Computed values

With HSE06 on r2SCAN geometries, we obtain for a Zn atom (bonded to 4 O; 3.95 Å from the defect) at interstitial H (charge -1; as a hydroxyl; nearest metals Zn at 2.6 Å, Zn at 2.6 Å, Zn at 2.6 Å, Ga at 2.6 Å and Zn at 2.8 Å) in a-InGaZnO (In:Ga:Zn = 1:3:6) (remark: such values missed their lab check; a learned potential made the glass; it may ionize in a larger cell; metals trap two of the electrons, and in HSE06 such forms are almost never as stable as charge +1; includes a lasting rearrangement of the glass) a C_Q (e²qQ/h) of ⁶⁷Zn of -27.0 MHz.